Simulation summary

| Compound | Symmetry | Theory | Remark | Result |
|---|---|---|---|---|
| TbZrSb | I4/mmm | DFT-r2SCAN | - | formation energy -0.9 eV per atom |
| Cd<sub>2</sub>K | Imma | DFT-r2SCAN | - | formation energy -0.1 eV per atom |
| Pr2Ti2O5S2 | I4/mmm | DFT-HSE06 | 4f levels left out | calculated band gap 2.0 eV |
| BaLi<sub>2</sub>SiTe<sub>4</sub> | I-42m | DFT-r2SCAN | - | calculated band gap 1.1 eV |